Computed values

When Ba<sub>5</sub>HfIn<sub>3</sub>O<sub>18</sub>Ta<sub>3</sub> (P3m1, no. 156) is calculated with G0W0 with spin-orbit coupling, the theoretical band gap is 4.2 eV.
We ran r2SCAN meta-GGA on Hf4C3Sb2 (P-3m1) (no spin) and found that its theoretical band gap is 0.0 eV.
We ran DD-RSH-CAM with spin-orbit coupling on SrLaAlTiO6 (F-43m) and found that its theoretical excess of the least direct gap over the band gap by DD-RSH-CAM is 0.00 eV.
When Bi<sub>2</sub>Na<sub>6</sub>O (C2/m, no. 12) is calculated with r2SCAN+rVV10, the shear modulus is 13 GPa and the Young's modulus is 33 GPa.